DFT results

We ran DD-PBE0 on HSE06 geometries on Tc_C in cubic diamond (carbon) (charge +1, spin 1, about Td symmetry, nucleus: C with 4 C at 1.51 to 1.56 Å, 2.58 Å from the atom with the most spin, mean of 12 alike) and found that its isotropic ¹³C hyperfine coupling a is 16.7 MHz, its axial ¹³C hyperfine coupling b (A∥ = a + 2b) is 2.03 MHz and its net spin on the atom (in its Voronoi cell) is 0.025 electrons.
When the (Ga_Si–C_Si) defect complex in 4H-silicon carbide (4H polytype, charge 0, spin 1/2, on the hexagonal site of Si and the quasi-cubic site of Si, about Cs symmetry, nucleus: C with 1 C at 1.68 Å and 3 Si at 1.93 Å, 2.59 Å from the atom with the most spin) is calculated with r²SCAN on HSE06 geometries (remark: in a test radical the isotropic part was over 25% off the all-electron value), the isotropic ¹³C hyperfine coupling a is 25.3 MHz and the axial ¹³C hyperfine coupling b (A∥ = a + 2b) is 5.21 MHz.